First-principles data

| formula | system | functional | remark | change in vacuum level on surface modification, aligned to the potential in the slab interior [eV] |
|---|---|---|---|---|
| Ge(111) with a full H monolayer, one per outermost Ge, plus 0.8 adsorbed O per nm² | surface unit cell of 1.25 nm² | HSE06//r2SCAN+rVV10 | r2SCAN+rVV10 missed its lab check on level shifts | 0.08 |
| initially bare Si(100), with buckled dimers (p(2×2)), after adsorbing 3.4 N per nm² | 1.18 nm² cell | HSE06//r2SCAN+rVV10 | a rebuilt layer, which a real surface needn't reach; r2SCAN+rVV10 missed its lab check on level shifts | -0.16 |